Simulation summary

Calculations on Ta3TiRh4Cu16 in P-43m, #215 (at 4 GPa) with DFT (r2SCAN) yield a density of states within about 0.4 eV of the Fermi level of 0.443 states/eV per atom.
Calculations on Y7In2Se3 in C2/m, #12 with OFR2 yield a density of states within about 0.4 eV of the Fermi level of 0.839 states/eV per atom.
With OFR2, we obtain for HfZr3Ti3Tl in P3m1, #156 a density of states within about 0.4 eV of the Fermi level of 1.155 states/eV per atom.
With rSCAN, we obtain for Ir3Pt9Al4 in Amm2, #38 a density of states within about 0.4 eV of the Fermi level of 0.603 states/eV per atom.
With r2SCAN+D3(BJ)-ATM, we obtain for La4LuZr3Bi2Sb2 in C2, #5 a density of states within about 0.4 eV of the Fermi level of 1.196 states/eV per atom.
Calculations on Ba2InTe4 in P2_1/m, #11 (+3% biaxial strain in the (001) plane, other dimensions held) with DFT (PBEsol) yield a density of states within about 0.4 eV of the Fermi level of 0.099 states/eV per atom, an energy relative to the unstrained cell of 12.81 meV/atom and a mean in-plane stress, positive in tension of 1.782 GPa.
With MS1, we obtain for U3O8 in Cmmm, #65 (+1.5% biaxial strain in the (010) plane) (remark: doubtful) a density of states within about 0.4 eV of the Fermi level of 0.416 states/eV per atom and a spin polarisation near the Fermi level of 82.73 %.
With DFT (r2SCAN), we obtain for W4CoGaS8 in F-43m, #216 (on the lattice of Cr4CoGaS8) a density of states within about 0.4 eV of the Fermi level of 0.513 states/eV per atom.
With BEEF-vdW, we obtain for CrAg4 in P-1, #2 a density of states within about 0.4 eV of the Fermi level of 0.404 states/eV per atom and a largest spin moment on one atom of 3.825 μB.
With HSE12s, we obtain for Ni5Cu7 in Cmmm, #65 a density of states within about 0.4 eV of the Fermi level of 0.238 states/eV per atom, a spin polarisation near the Fermi level of -9.44 % and a largest spin moment on one atom of 1.036 μB.
Calculations on FeBi2 in I4/mcm, #140 (spins up-up-down-down) with DFT-LDA yield a density of states within about 0.4 eV of the Fermi level of 1.072 states/eV per atom and a largest spin moment on one atom of 2.316 μB.
Calculations on NbZr3Se5Te3 in P3m1 with HSE06+D3(BJ) yield a density of states within about 0.4 eV of the Fermi level of 0.266 states/eV per atom.
With LAK, we obtain for Ru2Co3Si10 in R-3m, #166 (at 5 GPa) a density of states within about 0.4 eV of the Fermi level of 0.308 states/eV per atom.
With rMS-RPBEl, we obtain for NbTeSe in P-3m1, #164 a density of states within about 0.4 eV of the Fermi level of 0.590 states/eV per atom.
With TM, we obtain for Ti8C2N3 in C2/m (+1.5% biaxial strain in the (001) plane) a density of states within about 0.4 eV of the Fermi level of 0.530 states/eV per atom.
With MS-PBEl, we obtain for NiAuCu2In8 in I4/mmm (remark: doubtful) a density of states within about 0.4 eV of the Fermi level of 0.374 states/eV per atom.